{"formula": "Ba3ScInSb4", "sg": "Pmn21", "xc": "r2SCAN", "total magnetic moment per atom [Bohr magnetons per atom]": 0.0}
{"formula": "orthorhombic WFe₅P₃", "sg": "#38", "xc": "r2SCAN with spin-orbit coupling, self-consistent", "MAE per unit volume K in r2SCAN with self-consistent spin-orbit coupling [MJ/m³]": 1.60, "E_MCA per magnetic atom (self-consistent r2SCAN+SOC) [meV]": 0.216}
{"formula": "tetragonal La₂Ge", "sg": "#139", "xc": "the learned potential PET-MAD, at its own relaxed structure and not DFT's", "V_0 (MLIP-relaxed structure) [Å^3/atom]": 29.72, "MLIP formation energy (MLIP-relaxed structures) [eV/atom]": -0.724, "formation energy with respect to competing phases, with relaxations and energies from the same ML interatomic potential [meV per atom]": 29}
{"formula": "orthorhombic V₂CrH₆", "sg": "#71", "case": "spin polarisation off", "xc": "r2SCAN", "calculated energy band gap [eV]": 0.0}